Ca2 Ge2 Pt1 in C2/m, neutral vacancy on the calcium sublattice (VCa) (8-fold site), 30-atom simulation cell | r2SCAN+SOC | density of electronic states g(E) within roughly 0.4 eV on either side of the Fermi level: 0.445 states/eV per atom
NbVAl2 in P4/mmm, Cr substituting for V, 25% Cr | r2SCAN meta-GGA | density of electronic states g(E) within roughly 0.4 eV on either side of the Fermi level: 0.574 states/eV per atom | spin polarisation near the Fermi level: 5.17 % | net spin magnetization integrated over the cell: 5.582 Bohr magnetons | highest spin moment of any atom: 3.314 Bohr magnetons